Calculated properties

When the initial uptake of bis(cyclopentadienyl)dihydridomolybdenum with no inhibitor on bare Cu(111) as against amorphous SiO2 with 4.1 × 10¹⁴ OH/cm² (precursor supplied at 10 Pa) is calculated with transition-state theory on r2SCAN+rVV10 (no better than guessing on published processes) (remark: this method missed its lab check on sticking probabilities; first steps on ideal surfaces, not a film's selectivity; one patch of a glass that a learned potential made; the limits are for a further step that takes 1 s or no time; the slab has a lower form; this approach missed its lab check on selectivity; uptake on Cu(111) may be too high; uptake on SiO2 may be too high), the lower limit of log10 of the uptake-rate ratio Cu(111)/SiO2 at 150 °C is 0.0, the lower limit of log10 of the uptake-rate ratio Cu(111)/SiO2 at 250 °C is 4.7, the upper limit of log10 of the uptake rate on Cu(111) over that on SiO2 at 150 °C is 7.5 and the upper limit of log10 of the uptake rate on Cu(111) over that on SiO2 at 250 °C is 6.9.